Simulation summary

PBEsol gives ordered Sc0.5Ga0.5N (space group #26) a formation energy of -1.14 eV/atom.
optB88-vdW gives Hf3S2SeTe3 (space group #146) (remark: doubtful: it includes the strain energy of another functional's geometry) a formation energy of -1.27 eV/atom.
HSE06 gives VTa2NbC4 (space group #123) (remark: doubtful: it includes the strain energy of another functional's geometry) a formation energy of -0.64 eV/atom.
PBEsol+SOC gives ordered Si0.75Ge0.25 (space group #12) (remark: doubtful: it includes the strain energy of another functional's geometry) a formation energy of 0.02 eV/atom.